First-principles data

Task: estimate the r2SCAN result for HfCa3Si2O9 (space group P21/c).
Answer: Pugh's ratio B/G 1.94, longitudinal sound velocity v_L 6.76 km s⁻¹, transverse wave speed c_T 3.74 km s⁻¹, mean sound velocity v_m 4.16 km s⁻¹, Debye temperature 528 K and amorphous limit of the lattice thermal conductivity 1.4 W m-1 K-1

Q: What does r2SCAN give for Ce8CN3Cl4 (space group R-3m)?
A: The enthalpy of formation is -1.7 eV per atom.